Computed values

At the HSEsol level, anti-ThCr2Si2-type La2BiO2 shows a density of states within about 0.4 eV of the Fermi level of 0.142 states/eV per atom.
At the GGA-PBEsol level, Cl substituting for S (next to 1 Ag and 3 Ni) in Ni6AgS8 (space group R-3) (1 in 16) shows a density of states within about 0.4 eV of the Fermi level of 0.604 states/eV per atom.
At the HLE17 level, a neutral interstitial O atom (O_i) in Ta5NbAs3P3 (space group P3m1) (supercell size: 36 atoms) shows a density of states within about 0.4 eV of the Fermi level of 0.255 states/eV per atom.
At the GGA-PBEsol level, Cs2UI6 (space group Fm-3m) (remark: doubtful) shows a density of states within about 0.4 eV of the Fermi level of 0.910 states/eV per atom and a spin polarisation near the Fermi level of 99.69 %.
According to N12-SX, a neutral Mg vacancy (next to 10 Mg and 2 Sn) in Mg14YSn (space group P-6m2) (32-atom cell) has a density of states within about 0.4 eV of the Fermi level of 0.402 states/eV per atom.
According to optPBE-vdW, Pd3Ag2Sn (space group P2/m) has a density of states within about 0.4 eV of the Fermi level of 0.333 states/eV per atom.
According to r²SCAN, Zr6NbMoC8 (space group C2/m) has a density of states within about 0.4 eV of the Fermi level of 0.235 states/eV per atom.
According to GGA-PBEsol, a neutral Pd vacancy (VPd) (site 6 of 7) in Pd11In5 (space group P2/m) (supercell size: 32 atoms) has a density of states within about 0.4 eV of the Fermi level of 0.372 states/eV per atom.
According to TASK, LaMnFeSi2 (space group I-4m2) has a density of states within about 0.4 eV of the Fermi level of 0.678 states/eV per atom, a spin polarisation near the Fermi level of -56.18 % and a largest spin moment on one atom of 3.743 μB.
According to GGA-PBEsol, Fe3Co4Ni5 (space group P-4m2) has a density of states within about 0.4 eV of the Fermi level of 0.911 states/eV per atom, a spin polarisation near the Fermi level of -39.29 % and a largest spin moment on one atom of 2.713 μB.
According to GGA-PBEsol, UV2O6 (space group P-31m) (remark: doubtful) has a density of states within about 0.4 eV of the Fermi level of 0.746 states/eV per atom and a spin polarisation near the Fermi level of 86.16 %.
According to vdW-DF-cx, W3CrCN3 (space group P3m1) has a density of states within about 0.4 eV of the Fermi level of 0.528 states/eV per atom.
According to r²SCAN+rVV10, Mn substituting for Ti (MnTi) (site 1 of 4) in Ti8CN4 (space group P-4m2) (substitution level 1/16) has a density of states within about 0.4 eV of the Fermi level of 0.523 states/eV per atom, a spin polarisation near the Fermi level of 3.64 %, a net spin moment of the cell of 3.279 μB and a largest spin moment on one atom of 3.109 μB.
According to vdW-DF3-opt1, TaMo15 (space group Pm-3m) has a density of states within about 0.4 eV of the Fermi level of 0.620 states/eV per atom.
According to GGA-PBEsol, Fe substituting for Mo (FeMo) in MgMoF6 (space group P-31c) (substitution level 1/6) has a density of states within about 0.4 eV of the Fermi level of 0.449 states/eV per atom, a spin polarisation near the Fermi level of 90.49 %, a net spin moment of the cell of 14 μB and a largest spin moment on one atom of 4.074 μB.
At the BEEF-vdW level, ZrPdSn (space group P63/mmc) shows a density of states within about 0.4 eV of the Fermi level of 0.661 states/eV per atom.